First-principles data

Within r2SCAN meta-GGA, NbMn2Ga (space group Fm-3m) (spins alternating (001) planes) is found to have a net magnetic moment of 0.0 μB/atom.
Pb<sub>6</sub>V<sub>2</sub>Nb (space group C222) was studied in DFT-LDA, where its net magnetic moment equals 0.4 μB/atom.
Within DFT (PBEsol), Ti3CrCN (space group Amm2) (spins 120° spiral) is found to have a net magnetic moment of 0.0 μB/atom.
Within r²SCAN+D3(BJ), C<sub>16</sub>H<sub>28</sub>CuN<sub>2</sub>O<sub>2</sub> (space group C2/c) (-2.25% biaxial strain in (100), no Poisson relaxation) is found to have a net magnetic moment of 0.0 μB/atom.